DFT results

rev-vdW-DF2 predicts that the migration of CH3CH(CH2)CH3 from adsorbed Al(CH3CH(CH2)CH3)(acac) onto the Al/Ni-terminated NiAl(110) surface to leave adsorbed Al(acac) (acac: acetylacetonate) (remark: this method missed its lab check) has a forward barrier Ea,fwd, referenced to the adsorbed reactant of 0.94 eV. scalar-relativistic Hartree-Fock predicts that a single gas-phase pair of neutral He and As atoms (lowest electronic state found, relative to the separate atoms) (remark: not checked against measurements) has an interaction energy ΔE_int at 1.3 Å of 5.297 eV, an interaction energy ΔE_int at 1.4 Å of 4.253 eV, an interaction energy ΔE_int at 1.5 Å of 3.594 eV, an interaction energy ΔE_int at 1.6 Å of 3.165 eV, an interaction energy ΔE_int at 1.8 Å of 2.055 eV and an interaction energy ΔE_int at 2 Å of 1.191 eV.